Simulation summary

SiS$_2$ (010) [Ibam]/SrN$_2$O$_6$ (100) [Pa-3] interface by r2SCAN+rVV10 with HSE06 band edges -> VBO (SiS$_2$ relative to SrN$_2$O$_6$) 2.69 eV, CBO (SiS$_2$ relative to SrN$_2$O$_6$) 0.780 eV
CaF$_2$ (111) [Fm-3m] with a NbRh$_3$ (100) [Pm-3m] overlayer, fit 3 by r2SCAN+rVV10 -> shortest interfacial contact distance 2.12 Å, interface dipole (ID) 1.94 eV